Calculated properties

Task: estimate the r2SCAN result for orthorhombic FeRb3S3 in Cmce, orthorhombic.
Answer: ⟨μ_spin(Fe)⟩ including induced moments 4.72 Bohr magnetons

Q: What does r2SCAN give for orthorhombic Zn3Nb3Ti2 in Pmmm, orthorhombic?
A: The Ti 3d orbital occupancy per atom is 3.0, the mean energy of the filled titanium 3d states measured from the Fermi level is -1.47 eV, the Nb 4d orbital occupancy per atom is 4.7, the mean energy of the filled niobium 4d states measured from the Fermi level is -1.81 eV, the Zn 3d orbital occupancy per atom is 9.9 and the mean energy of the filled zinc 3d states measured from the Fermi level is -7.23 eV.

Task: estimate the r2SCAN result for Zr2TiSe4 in C2/m.
Answer: ΔHf -1.49 eV per atom

Task: estimate the r2SCAN+rVV10 result for monoclinic RhCuCsBr6 in C2, monoclinic.
Answer: saturation magnetic polarisation Js 0.039 T